r2SCAN+rVV10 predicts that a surface In atom (bonded to 3 P, and to N of the adsorbate; 0.2 Å below the adsorbate-free surface's top heavy atom; one of 2 alike) beside reacted Sn(NMe2)4 (split into C6H18N3Sn (on In) and C2H6N (on P)) on bare InP(110) (coverage 0.68 per nm²) (remark: other products may be lower) has a shortest bond length In-P of 2.53 Å, a longest bond length In-P of 2.58 Å and a bond length In-N (to the adsorbate) of 2.23 Å.